Computed values

compound  system  method  remark  activation energy from the adsorbed state [eV]  ΔE_TS (relative to the separated reactants) [eV]  E_a,rev (from the adsorbed products) [eV]  maximum energy climb along the path through desorption, from any state to a later one [eV]
OH-covered SiO2 (101) surface (α-cristobalite model) with 4.9 (Si-O)3Si-OH groups per nm²  etch step (*NH)3SiF + HF(g) + NH3(g) → (*NH)2SiF2 + *NH2 + NH3(g) (HF breaking the Si-N back bond, with NH3 as the proton's relay; NH in place of three of the site's O neighbours), periodic surface cell, 1.63 nm² in area  rev-vdW-DF2//r2SCAN+rVV10  r2SCAN+rVV10 missed its lab check on barriers; a higher saddle may lie on the way; the saddle covers only a later part of the step; the saddle covers only part of the step  1.06  -0.49  0.50  1.16